Calculated properties

Crystal; System; Functional; Remark; Result
interstitial C near the interface of SiO2 on the polar faces of 4H-SiC; 0.7 Å into the 4H-SiC from interface 2, the C face, (000-1), of 4H-SiC against SiO2, bonded to 1 C + 3 Si at charge +2, bonded to 1 C + 1 H + 2 Si at charge -2; TASK; "one site in one model; the same calculation in HSE06 missed its lab check"; disproportionation energy U_eff for 2 D^q → D^(q+1) + D^(q−1), q = +1 0.59 eV
O interstitial in low-density amorphous InGaZnO4 (4.75 g/cm³); mean over sites; HSE06 (relaxed in HSE06); "a learned potential made the glass; not checked against measurements, and a related check on crystals missed"; effective two-electron correlation energy (U_eff) -0.65 eV